DFT results

* La4NiO8 (lanthanum nickel oxide) (#65): r2SCAN+U electron effective mass along [010] 2.3 m0, electron effective mass along a 2.9 m0, electron effective mass along c 14 m0
* Sc2MgHf2 (P-3m1): DFT-r2SCAN unscreened free-electron (Drude) plasma energy 2.52 eV, lowest of the three principal unscreened plasma energies 0.76 eV, energy of the lowest-lying plasmon 14.57 eV, plasmonic figure of merit −ε′/ε″ at 633 nm 0.05, opaque-surface solar absorptance α_sol 40 %, luminous transmittance of a 10 nm thick film 23 %
* Mg3Pd4Ga7 intermetallic (#12): DFT-r2SCAN electronic density of states at the Fermi level N(EF) 0.29 per eV per atom
* Ti5Mn4 intermetallic (#164): DFT-r2SCAN ε1 at 633 nm 3.7, imaginary part of the relative permittivity at 633 nm 16
* K3PaTa2O9 (potassium protactinium tantalum oxide) (#164): DFT-r2SCAN mh (∥ ab) 2.1 m0, effective hole mass along the crystallographic c axis 2.1 m0
* Hf4Fe7Si6 (hafnium iron silicide) (#229): DFT-r2SCAN elastic shear modulus 101 GPa, Young's modulus of elasticity 254 GPa, Poisson's ratio 0.25, density 9.18 g/cc, bulk modulus −V(∂P/∂V) 169 GPa, A^U 0.13
* O6 Sb1 Sr2 Y1 (#148): DFT-HSE06 calculated lowest direct bandgap 5.89 eV, calculated electronic band gap Eg with SOC included 5.73 eV, calculated minimum direct band gap with spin-orbit coupling 5.89 eV
* Cl3 Cr3 I4 Se1 (#156): DFT-HSE06 calculated VBM–CBM gap 1.67 eV